Calculated properties

HSE06-D3(BJ)//r²SCAN+rVV10 predicts that tetrakis(dimethylamido)hafnium adsorbed on a full inhibitor layer of hexamethyldisilazane (bound by SiMe3(NHSiMe3) + H* → SiC3H9* + SiC3H11N; 2.5 per nm²), less one molecule per cell, on amorphous HfO2 with 6.7 OH per nm² (1.19 nm² cell) (remark: not checked against measurements; one patch of a glass that a learned potential made) has a molecular adsorption energy (negative if bound) of -1.22 eV.

HSE06-D3(BJ)//r²SCAN+rVV10 gives Hf(NO3)4 adsorbed on a full inhibitor layer of (dimethylamino)trimethylsilane (bound by SiMe3(NMe2) + H* → SiC3H9* + C2H7N; 2.8 per nm²), less one molecule per cell, on OH-terminated amorphous SiO2 (4.1 OH nm⁻²) (simulation cell cross-section 1.45 nm²) (remark: not checked against measurements; one patch of a glass that a learned potential made; the slab has a lower form) a molecular adsorption energy (negative if bound) of -0.82 eV.

rev-vdW-DF2//r²SCAN+rVV10 gives tetrakis(dimethylamido)hafnium adsorbed on a full inhibitor layer of butylamine (bound by BuNH2 → C4H11N*; 1.7 per nm²) on amorphous Si3N4, surface groups: 4.3 NH2/nm² + 4.3 NH/nm² (simulation cell cross-section 1.16 nm²) (remark: not checked against measurements; one patch of a glass that a learned potential made; the reference layer relaxed to a lower form; the slab has a lower form) a molecular adsorption energy (negative if bound) of -0.90 eV.

rev-vdW-DF2//r²SCAN+rVV10 predicts that bis(ethylcyclopentadienyl)ruthenium adsorbed on a full inhibitor layer of butylphosphonic acid (bound by BuPO3H2 → PC4H10O3* + ½ H2; 5.9 per nm²) on Mo(110) (clean surface) (simulation cell cross-section 1.54 nm²) (remark: not checked against measurements) has a molecular adsorption energy (negative if bound) of -0.45 eV.